Simulation summary

DD-r2SCANH with spin-orbit coupling predicts that Nb2CaO4 (Pbcm, #57) has an excess of the least direct gap over the band gap by DD-r2SCANH of 0.23 eV.

DD-r2SCANH with spin-orbit coupling predicts that Ag3TaS4 (P-43m) has an excess of the least direct gap over the band gap by DD-r2SCANH of 0.56 eV.

DD-r2SCANH with spin-orbit coupling gives CdInBr3 (Pnma) an excess of the least direct gap over the band gap by DD-r2SCANH of 0.27 eV.

DD-r2SCANH with spin-orbit coupling gives Hg3SeS2 (C2, #5) an excess of the least direct gap over the band gap by DD-r2SCANH of 0.02 eV.